crystal  space group  case  functional  result
CaRhAsF  P4/nmm  neutral V(F), 32-atom host supercell  DFT-PBEsol  average DOS within approximately ±0.4 eV of the Fermi level 0.465 states/eV per atom
YMn₄Si₂(110) surface  Cmmm  t_film = 14.7 Å  r²SCAN+rVV10  electron work function 5.1 eV
Sn₆Sb₂TeSe₃  P1̄  Cl(Se) (site 2 of 2), sublattice concentration 1/9  PET-MAD-S 1.6 (machine-learned potential)  ΔE_sub -0.7 eV
scandium(III) sulfide(010) surface  Fddd  t_film = 10.3 Å  r²SCAN+rVV10  electron affinity (EA) 4.4 eV